Calculated properties

Ge5C3 (P3m1) | GFN1-xTB (tight binding) | volume 15.5 Å^3/atom